According to r²SCAN+rVV10, a ferroelectric o-phase (Pca21) Hf0.5Zr0.5O2 (001) layer between two grounded Ti-terminated TiN (111) contacts (8 cation planes thick, ordered alloy, rock-salt TiN strained to fit the film, abrupt single-domain model, polarization counted from cubic fluorite, with Hf in place of all the outermost cations at its top interface, polarized away from the top interface, at the interface that the polarization points toward) (remark: not checked against measurements; the film became distorted at an interface; the film reconstructed here) has a distance from the film's outermost cations to the electrode's first plane of 2.63 Å, a buckling of the electrode's first plane of 0.19 Å, a Bader charge of the nearer half of the electrode of 5.91 e/nm², a mean Bader charge of the film's outermost O of -1.41 e and a greatest height of the film's O beyond its outermost cations of 1.53 Å.
According to r²SCAN+rVV10, a short-circuited W(110)/ZrO2(001)/W(110) capacitor with a polar Pca2_1 film (8 cation planes thick, bcc W strained to fit the film, abrupt single-domain model, polarization counted from cubic fluorite, with 1 O removed for each outermost cation at its top interface, polarized away from the top interface, at the interface that the polarization points away from) (remark: not checked against measurements) has a distance from the film's outermost cations to the electrode's first plane of 2.62 Å, a buckling of the electrode's first plane of 0.13 Å and a Bader charge of the nearer half of the electrode of -3.72 e/nm².